Simulation summary

clean (110) facet of W, reaction [C4H9S]* + MoO2Cl2 → Cl* + [C4H9S]MoO2Cl at a full inhibitor layer of butanethiol (bound by BuSH → C4H9S* + ½ H2; 6.1 per nm²), less one molecule per cell,, 1.48 nm² slab cell, gas phase at 10 Pa by transition-state theory on r²SCAN+rVV10 (remark: not checked against measurements; from a constrained structure, not a true saddle; the adsorbed precursor is ionized, so this holds only at about one per cell; the reference layer relaxed to a lower form; the top may be a constrained point on the way into the layer; with estimated vibrations) -> log10 of the site-normalized net reaction rate in s⁻¹ at 250 °C, with competing channels neglected -3.4, log10 of the site-normalized net reaction rate in s⁻¹ at 400 °C, with competing channels neglected -1.4, log10 of the site-normalized net reaction rate in s⁻¹ at 550 °C, with competing channels neglected -0.2